Formula & Symmetry & Case & Functional & Computed minimum direct band gap [eV] \\
\hline
ordered Hf$_{0.5}$Zr$_{0.5}$O$_2$ & P$\bar{4}$m2 & (001) biaxial strain, ε = +3% & HSE06@PBE & 5.760 \\
ordered Ga$_{0.75}$Al$_{0.25}$P$_{0.25}$As$_{0.75}$ & Cm & (010) biaxial strain, ε = +0.8% & PBE0@PBE & 2.297 \\
HfSiC$_2$ & R3m & - & HSE06@PBE & 2.121 \\
ordered In$_{0.25}$Ga$_{0.75}$Se$_{0.5}$S$_{0.5}$ & P3m1 & (0001) biaxial strain, ε = -2.25% & PBE0 & 3.037 \\